compound  space group  functional  remark  result  expt.
cubic IrCr₃  Pm3̄n  GGA-PBE  doubtful  density 11.54 g/cm³; ⟨dNN⟩ 2.391 angstrom; unit cell dimension a 4.644 angstrom; Cr-site bond length averaged over the 14 nearest neighbours 2.699 angstrom  a = 4.678 Å (A15)
tetragonal TlKF₄  I4/mcm  GGA-PBE  -  density 5.329 g/cm³; unit cell dimension a 5.637 angstrom; c 12.53 angstrom  TlKF4 (P31): density = 5.65 g/cm³ (measured density)
tetragonal Cs₂GeSnCl₆  P4/mmm  GGA-PBEsol  -  density 3.559 g/cm³; ⟨dNN⟩ 2.869 angstrom; unit cell dimension a 5.394 angstrom; c 10.74 angstrom; Ge-site bond length averaged over the 6 nearest neighbours 2.659 angstrom  -
hexagonal Sb₃Te₄  P6₃/m  r2SCAN meta-GGA  -  density 5.990 g/cm³; ⟨dNN⟩ 3.014 angstrom; unit cell dimension a 11.44 angstrom; c 4.283 angstrom; Sb-site bond length averaged over the 8 nearest neighbours 3.411 angstrom  -